Computed values

We ran RPBE on a lone Zn adatom on stepped Au(111) at the B step (triangular microfacet) (remark: the same calculation in r2SCAN+rVV10 missed its lab check on barriers) and found that its hopping barrier on the upper terrace is 0.096 eV, its hopping barrier along the step's foot is 0.062 eV, its barrier for descending the step by a hop, from its upper edge is 0.101 eV, its Ehrlich-Schwoebel barrier by a hop (descent saddle less terrace saddle) is -0.093 eV, its barrier for descending the step by exchange, from its upper edge is 0.134 eV and its Ehrlich-Schwoebel barrier by exchange (descent saddle less terrace saddle) is -0.060 eV.
When a Sc substitutional on Hf neighboring a La substitutional on Hf (ScHf–LaHf) in monoclinic hafnium dioxide (P2_1/c, monoclinic) (charge -1, spin 1/2, about C1 symmetry, nucleus: O with 3 Hf at 2.04 to 2.13 Å, 4.88 Å from the atom with the most spin) is calculated with DD-PBE0 on HSE06 geometries (remark: this charge is never the stable one), the isotropic ¹⁷O hyperfine coupling a is -3.11 MHz, the axial ¹⁷O hyperfine coupling b (A∥ = a + 2b) is -2.92 MHz, the quadrupole coupling eQVzz/h of ¹⁷O is 0.70 MHz and the net spin on the atom (in its Voronoi cell) is 0.016 electrons.
When vacancy-mediated Co diffusion in molybdenum disilicide (MoSi2) (I4/mmm, tetragonal) (Si sublattice, paired with V_Si, rich limits at the elemental references or the onset of spontaneous vacancy formation, other compounds not considered) is calculated with RPBE on r2SCAN geometries (remark: the same calculation in r2SCAN missed its lab check; may not be converged with the cell's size; an upper bound; diffusion in real samples may be far faster), the activation energy of diffusion with equilibrium vacancies (Mo-rich) is 2.00 eV and the activation energy of diffusion with equilibrium vacancies (Si-rich) is 2.69 eV.
We ran RPBE on diffusion of the interstitial Cu along the Σ5 (210)[001] symmetric tilt grain boundary in rock-salt TiN (remark: not checked against measurements) and found that its migration barrier (along [001]) is 0.68 eV, its migration barrier (along [1-20]) is 4.22 eV, its migration barrier in the easiest direction minus the bulk's is -0.40 eV and its migration barrier in the easiest direction minus the bulk's, plus the segregation energy is -6.83 eV.
When an O atom (bonded to 1 In, 1 Ga and 2 Zn; 2.49 Å from the defect) at an O vacancy holding one H (charge -1; as H on metal; the missing O was bonded to 3 In; nearest metals In at 1.9 Å, In at 2.2 Å, In at 2.2 Å, Zn at 3.5 Å and Zn at 3.5 Å) in amorphous phase of In-Ga-Zn-O with 3:1:2 cation stoichiometry is calculated with LAK on r2SCAN geometries (remark: such values missed their lab check; a learned potential made the glass; it may ionize in a larger cell; metals trap two of the electrons, and in HSE06 such forms are almost never as stable as charge +1; includes a lasting rearrangement of the glass), the quadrupole coupling C_Q of ¹⁷O is 4.03 MHz.
When an O atom (bonded to 1 Si at 1.64 Å, 1 Zr at 2.18 Å and 1 Hf at 2.35 Å; 3.9 Å from the defect's centre; 0.3 Å into the orthorhombic Hf0.5Zr0.5O2 from the interface) at an O vacancy with added 2 H (charge -2; 0.1 Å into the amorphous SiO2 from the interface) in a stack of orthorhombic Hf0.5Zr0.5O2(100) on amorphous SiO2 is calculated with PBEsol ΔSCF on HSE06 geometries (remark: atoms' shifts narrowly missed their lab check; one small model of the interface; the alloy is an ordered stand-in), the core-level O 1s binding-energy shift (relative to the mean line inside the orthorhombic Hf0.5Zr0.5O2 without the defect) is 0.00 eV, the initial-state part of the O 1s shift (relative to the mean line inside the orthorhombic Hf0.5Zr0.5O2 without the defect) is -0.55 eV and the final-state (screening) part of the O 1s shift (relative to the mean line inside the orthorhombic Hf0.5Zr0.5O2 without the defect) is 0.55 eV.
We ran PBEsol on r2SCAN geometries on a W substitutional on Pt (WPt) in platinum dialuminide (PtAl2) (Fm-3m, cubic) (remark: not checked against measurements) and found that its solution energy (against bulk W and bulk Pt) is 4.98 eV.
When vacancy-mediated Sb diffusion in zirconium monocarbide (ZrC) (Fm-3m, cubic) (substitutional on the Zr site, paired with V_Zr) is calculated with r2SCAN meta-GGA, the Bader charge of Sb (in the lowest state) is 0.73 e, the magnetic moment of Sb (in the lowest state) is 0 μB, the relaxation volume (in the lowest state) is -2.0 Å³ and the shortest Sb-C distance (in the lowest state) is 2.30 Å.